Q: What does DFT-r2SCAN give for CaZn₂Ga intermetallic (Amm2)?
A: The ΔE_f is -0.4 eV per atom.

Q: What does DFT-r2SCAN give for Li3BaReN3 (R-3)?
A: The ΔE_f is -0.8 eV per atom.

Q: What does r2SCAN+rVV10 give for Cs₂LiPS₄ (Fddd)?
A: The ΔE_f is -1.2 eV per atom.

Task: estimate the DFT-r2SCAN result for Pd₉AgAl₂ intermetallic (P4/mmm).
Answer: ΔE_f -0.4 eV per atom

Task: estimate the DFT-r2SCAN result for ZnSbBO₅ (C2/c).
Answer: ΔE_f -1.8 eV per atom

Task: estimate the DFT-r2SCAN result for FeIr2 (P-3m1).
Answer: ΔE_f 0.0 eV per atom

Q: What does DFT-r2SCAN give for Ca3Zn2Si4 (C2/m)?
A: The ΔE_f is -0.5 eV per atom.

Q: What does DFT-r2SCAN give for Ca2Bi2O2Se3 (C2/m)?
A: The ΔE_f is -1.7 eV per atom.

Task: estimate the DFT-r2SCAN result for Ag₃AuIn₈ intermetallic (Pm-3m).
Answer: ΔE_f -0.1 eV per atom

Task: estimate the DFT-r2SCAN result for CoNiIr₂ intermetallic (C2/m).
Answer: ΔE_f 0.0 eV per atom

Q: What does r2SCAN+U+rVV10 give for LiTiCl4 (P2/m)?
A: The ΔE_f is -2.0 eV per atom.

Task: estimate the r2SCAN+rVV10 result for NaPaBr6 (C2/m).
Answer: ΔE_f -1.6 eV per atom

Q: What does r2SCAN+rVV10 give for CsCaPuBr6 (P-31c)?
A: The ΔE_f is -2.1 eV per atom.

Q: What does DFT-r2SCAN give for Fe₄NiPd₂Pt₂ intermetallic (C2/m)?
A: The ΔE_f is -0.2 eV per atom.

Task: estimate the DFT-r2SCAN result for Sc4HfAg (P4/mmm).
Answer: ΔE_f 0.0 eV per atom

Q: What does DFT-r2SCAN give for Li₈Hg₂In intermetallic (R-3m)?
A: The ΔE_f is -0.3 eV per atom.

Q: What does DFT-r2SCAN give for VNi₆Rh₂ intermetallic (C2/m)?
A: The ΔE_f is -0.1 eV per atom.

Q: What does DFT-r2SCAN give for W₃NiRh₄ intermetallic (I4/mmm)?
A: The ΔE_f is -0.1 eV per atom.

Task: estimate the DFT-r2SCAN result for Pr₂Ru₂O₇ pyrochlore.
Answer: ΔE_f -2.3 eV per atom

Q: What does DFT-r2SCAN give for LaPt2Ga2 (I4/mmm)?
A: The ΔE_f is -1.0 eV per atom.

Task: estimate the DFT-r2SCAN result for LaAg2CuF8 (P-1).
Answer: ΔE_f -2.4 eV per atom

Task: estimate the DFT-r2SCAN result for Ca₃TeO₄Br₂ (Amm2).
Answer: ΔE_f -2.5 eV per atom

Q: What does DFT-r2SCAN give for Sc₃Ni₂Sn₄ intermetallic (C2/m)?
A: The ΔE_f is -0.5 eV per atom.

Task: estimate the DFT-r2SCAN result for Y₂CrFe intermetallic (R3m).
Answer: ΔE_f 0.2 eV per atom

Q: What does DFT-r2SCAN give for Ca₃Cu₂In₉ intermetallic (Immm)?
A: The ΔE_f is -0.3 eV per atom.

Q: What does r2SCAN+U give for MnCr2O4 (Pnma)?
A: The ΔE_f is -2.3 eV per atom.

Q: What does DFT-r2SCAN give for Na₃PO₂S₂ (Pbca)?
A: The ΔE_f is -1.7 eV per atom.

Q: What does DFT-r2SCAN give for Ba₄Cu₃Au intermetallic (Pmm2)?
A: The ΔE_f is -0.2 eV per atom.

Task: estimate the DFT-r2SCAN result for the hafnium vanadium palladium arsenide Hf₂VPd₄As₄ (Pm).
Answer: ΔE_f -0.7 eV per atom

Q: What does r2SCAN+U+rVV10 give for C₁₂H₂₄Ba₂Cl₂N₄NiO₁₈ (P-1)?
A: The ΔE_f is -1.0 eV per atom.

Q: What does DFT-r2SCAN give for the iridium boride Ir₂B₃ (P6₃/mmc)?
A: The ΔE_f is -0.2 eV per atom.

Task: estimate the DFT-r2SCAN result for LaIrPdGa2 (P4/nmm).
Answer: ΔE_f -0.8 eV per atom